DFT results

When Pb3CdSn2S6 (space group Amm2) is calculated with rSCAN (remark: doubtful: the gap is so narrow that the bands may be inverted), the directionally averaged hole effective mass (harmonic mean) is 0.218 m_0.

When B2PSb (space group C2/m) is calculated with PET-OMat-S (machine-learned potential) (remark: without LO-TO splitting), the highest-frequency Γ mode without LO–TO splitting is 415 cm-1.

When Sr2RuAlO6 (space group Fm-3m) ((001)-plane biaxial strain: +0.5%) is calculated with MS1 (remark: not the ground state), the net spin moment is 0.30 μB per atom.

When CsK2InCl6 (space group R3) is calculated with B3PW91, the calculated electronic band gap is 5.50 eV.

We ran PBEsol on half-Heusler MnCoTe (+1.5% uniaxial strain parallel to [111]) and found that its net spin moment is 1.33 μB per atom.

When Pb2O3 (dilead trioxide) (space group P21/c) (+2% uniaxial strain parallel to [100]) is calculated with r2SCAN+rVV10, the calculated electronic band gap is 1.40 eV.

When Sn4CdTe5 (space group I4/m) is calculated with HSE06, the bulk modulus is 44 GPa.

When GaAl2As2Bi (space group Cm) is calculated with PET-OMat-S (machine-learned potential), the formation enthalpy is -0.22 eV per atom.

We ran MACE-MPA-0 (machine-learned potential) on Zr4Cr (space group R-3m) and found that its bulk modulus is 91 GPa.

When Rb2LaBiS4 (space group P2/m) is calculated with CAM-B3LYP, the cell volume per atom is 30.2 Å³ per atom.

We ran MACE-MPA-0 (machine-learned potential) on LiCa2NSe (space group P4/mmm) and found that its cell volume per atom is 18.6 Å³ per atom.

We ran r2SCAN on Cs2K2OAt2 (space group I4/mmm) (lattice parameters set to Cs2Rb2OAt2 values) and found that its lowest ω_opt(Γ) (< 0 if imaginary) is 27.03 cm-1, its ⟨ε∞⟩ is 2.971 and its long-wavelength refractive index n∞ averaged over polarisation directions is 1.724.